DFT (PBEsol) gives m-HfO2 a static dielectric constant of 18. As measured, HfO2 (P21/c) has a static permittivity of 17 (monoclinic). DFT (LDA) gives MgScAlS4 (Imma, orthorhombic) a mean electron effective mass of 0.38 electron masses. DFT (PBEsol) predicts that KScS2 (P-3m1, trigonal) has a formation energy of -1.8 eV per atom. optB88-vdW gives AuSn2 (R-3m, rhombohedral) (+0.75% shear deformation between [11-20] and [0001]) a density of states within about 0.2 eV of the Fermi level of 0.536 states/eV per atom, a mean Fermi velocity of 9.035 10⁵ m/s, an energy relative to the unstrained cell of -0.013 meV/atom and a shear stress of 0.026 GPa.